| Crystal | Symmetry | System | Method | Remark | Result |
|---|---|---|---|---|---|
| Ag$_2$BGaSe$_4$ | I-4 | (110) surface | r2SCAN+rVV10 | - | γ$_{surf}$ 0.71 J/m² |
| PdSbZr | Pnma | - | DFT-PBEsol | - | magnetization M 0.00 μ_B/atom |
| In$_5$La$_3$O$_{12}$ | Pm | - | r2SCANh | - | calculated smallest valence-to-conduction band separation at the same k-point 3.38 eV; calculated band-gap energy (incl. SOC) 3.37 eV; volumetric mass density 7.20 g cm⁻³; E$_{compound}$ − E$_{competing}$ phases 40 meV/atom |
| Bi$_2$SeTe$_2$ | R-3m | - | r2SCAN's bands fitted to HSE06's (with spin-orbit coupling) | - | input bandgap (HSE06+SOC) 0.36 eV |
| CaMnO$_4$Sn | Pmc2$_1$ | - | r2SCAN+U | - | largest atom-resolved magnetic moment 4.21 μB; saturation magnetic polarisation J$_s$ 0.00 T; energetic preference for ferromagnetism over the lowest-lying alternative ordering -15 meV per magnetic atom |
| B$_2$O$_8$Si$_2$Sr | Pnma | - | DFT-HSE06 | - | calculated E$_{gap}$ 7.46 eV |
| CaNaO$_6$WY | P2$_1$ | - | DFT-r2SCAN | - | E$_{form}$ -2.98 eV/atom |
| GeLi$_2$Pt$_3$ | R-3m | - | G0W0@r2SCAN | - | G0W0 electron lifetime at 2 eV 7.9 fs; inelastic mean free path (IMFP) of 2 eV electrons from G₀W₀ 6.5 nm; inelastic mean free path (IMFP) of 5 eV electrons from G₀W₀ 2.1 nm; τ$_h$ at 2 eV (G₀W₀) 7.1 fs; inelastic scattering length of holes at 2 eV in the G0W0 approximation 2.3 nm |
| IrLuSn | P-62m | - | DFT-r2SCAN | - | magnetization M 0.00 μ_B/atom |
| alpha-Cu$_3$O$_8$V$_2$ | P-1 | - | Boltzmann equation in r2SCAN+U | without scattering by spins | κ$_L$,max/κ$_L$,min at room temperature from the r²SCAN+U phonon BTE 2.84; lattice thermal conductivity along the least conductive direction at room temperature (r2SCAN+U) 1.45 W/m·K; average lattice thermal conductivity at room temperature from the Boltzmann transport equation with r2SCAN+U 2.82 W/m·K |
| Al$_4$CoSr | Pmma | - | revTPSS | - | volumetric mass density 3.82 g cm⁻³; density of states at the Fermi level 0.36 per eV per atom |
| Cd4ZnSe5 | R3m | - | Boltzmann equation in r2SCAN+rVV10 | - | proportion of κ$_L$ due to wave-like phonon tunnelling at room temperature (Boltzmann equation, r2SCAN) 3.38 %; lattice thermal conductivity anisotropy ratio κ$_{max}$/κ$_{min}$ at room temperature (BTE, r2SCAN) 1.11; lattice contribution to the thermal conductivity along the least conducting axis at room temperature, calculated by solving the BTE with the r²SCAN functional 3.70 W/m·K; mean fractional phonon linewidth at room temperature from r²SCAN Boltzmann transport calculations 2.34 %; isotropic average of the lattice thermal conductivity tensor at room temperature (Boltzmann transport, r2SCAN meta-GGA) 3.97 W/m·K |